Compound & Case & Theory & Remark & Result \\
\hline
freestanding (211)-oriented antipolar Pbca HfO$_2$ thin film with a thickness of 5 cation layers & indexed with a = 10.0 Å, b = 5.2 Å, c = 5.0 Å, clean slab biaxially strained by +3% & PBEsol on r²SCAN+rVV10 geometries & not checked against measurements & surface energy (mean of both faces, relative to the equally strained crystal) 1.38 J/m²; energy relative to the bulk monoclinic (P21/c) phase without strain 520.0 meV per cation; energy of the equally strained crystal that it was cut from relative to the bulk monoclinic (P21/c) phase without strain 111.1 meV per cation; magnitude of the difference between its faces' vacuum levels 0.63 eV \\
unsupported 6-cation-layer ZrO$_2$ (010) slab cleaved from the monoclinic P21/c phase & +3% in-plane biaxial strain, unpassivated & r²SCAN on r²SCAN+rVV10 geometries & not checked against measurements & surface energy (mean of both faces, relative to the equally strained crystal) 1.69 J/m²; energy relative to the bulk monoclinic (P21/c) phase without strain 534.0 meV per cation; energy of the equally strained crystal that it was cut from relative to the bulk monoclinic (P21/c) phase without strain 34.2 meV per cation; magnitude of the difference between its faces' vacuum levels 0.00 eV \\
unsupported 6-cation-layer Hf$_{0.5}$Zr$_{0.5}$O$_2$ (011) slab cleaved from the monoclinic P21/c phase & alternately stacked hafnium and zirconium planes, uncoated & one-shot HSE06 on r²SCAN+rVV10 orbitals and geometries & not checked against measurements & surface energy (mean of both faces) 1.54 J/m²; energy relative to the bulk monoclinic (P21/c) phase 603.1 meV per cation \\